Computed values

Q: What does r²SCAN on a learned potential's geometries give for an added hydrogen atom in amorphous TiSi (mean over cells) (remark: a learned potential made the glass; too high, as those sites weren't relaxed in DFT)?
A: The median energy of its other sites above the most stable is 1.00 eV.

Q: What does r²SCAN on a learned potential's geometries give for an added boron atom in amorphous MoN (mean over cells) (remark: a learned potential made the glass; too high, as those sites weren't relaxed in DFT)?
A: The median energy of its other sites above the most stable is 2.85 eV.

Task: estimate the r²SCAN on a learned potential's geometries result for an extra H atom in amorphous WSi2 (mean over cells) (remark: a learned potential made the glass; too high, as those sites weren't relaxed in DFT).
Answer: median energy of its other sites above the most stable 0.90 eV

Task: estimate the r²SCAN on a learned potential's geometries result for an added fluorine atom in amorphous Ta2N (mean over cells) (remark: a learned potential made the glass; too high, as those sites weren't relaxed in DFT).
Answer: median energy of its other sites above the most stable 2.68 eV

Task: estimate the r²SCAN on a learned potential's geometries result for an added hydrogen atom in amorphous Ti37Al27C36 (mean over cells) (remark: a learned potential made the glass; too high, as those sites weren't relaxed in DFT).
Answer: median energy of its other sites above the most stable 1.20 eV

Task: estimate the r²SCAN on a learned potential's geometries result for an added fluorine atom in amorphous Ta4N5 (mean over cells) (remark: a learned potential made the glass; too high, as those sites weren't relaxed in DFT).
Answer: median energy of its other sites above the most stable 2.73 eV

Task: estimate the r²SCAN on a learned potential's geometries result for an added hydrogen atom in amorphous TiN (mean over cells) (remark: a learned potential made the glass; too high, as those sites weren't relaxed in DFT).
Answer: median energy of its other sites above the most stable 1.85 eV

Q: What does r²SCAN on a learned potential's geometries give for an added oxygen atom in amorphous Ir45Ta55 (mean over cells) (remark: a learned potential made the glass; too high, as those sites weren't relaxed in DFT)?
A: The median energy of its other sites above the most stable is 2.24 eV.